Computed values

compound & case & functional & remark & removal energy (at the easiest site found, with any ligands taken from the surface) [eV] \\
\hline
initially bare Ge(100), with buckled dimers (p(2×2)), after adsorbing 9.4 S per nm² & removal of one surface atom as GeS(g), 1.28 nm² cell & RPBE//r2SCAN+rVV10 & not checked against measurements; a rebuilt layer, which a real surface needn't reach; an upper bound & 1.75 \\
Si(111), each top Si atom capped by one H, after adsorption of 5.2 HF nm⁻² & removal of one surface atom as SiF2(g), periodic surface cell, 1.15 nm² in area & r2SCAN+rVV10 & not checked against measurements; a rebuilt layer, which a real surface needn't reach; an upper bound & 2.14 \\